DFT results

Within r2SCAN+D3(BJ), AlNbO₄ (I-4m2, No. 119) (relaxed from the Imm2 structure) is found to have an energy relative to the I-4m2 structure of 0.00 meV/atom.